compound & case & method & largest persistent d-electron local moment in the paramagnet [Bohr magnetons] & largest equal-time local magnetic moment of any d shell [Bohr magnetons] \\
\hline
half-Heusler TiPdGe & neutral Ge$_{Ti}$ defect, 24-atom cell & PBEsol+DMFT & 0.102 & 1.617 \\